Computed values

Al12 Mo2 Ta1 Ti1 in I4/mmm, neutral V_{Mo}, 32-atom supercell, referenced to the pure elements
functional: GGA-PBEsol
formation enthalpy: 1.51 eV

Ca2Cu3NiAs4 in P-4m2, neutral Cu vacancy (5-fold site), 30-atom cell, from the pure elements
functional: DFT-LDA
remark: doubtful: it includes the strain energy of another functional's geometry
formation enthalpy: 0.46 eV

Ba3 O9 Ta1 Zr2 in P3̄m1, neutral Zr_{Ba} (site 2 of 2), 30-atom supercell, referenced to the pure elements
functional: SCAN+rVV10
remark: doubtful: it includes the strain energy of another functional's geometry
formation enthalpy: 4.14 eV

Li1 O6 Ru1 Sr2 in Fm3̄m, neutral V_{Sr}, 40-atom supercell, referenced to the pure elements
functional: GGA-PBEsol
formation enthalpy: 7.91 eV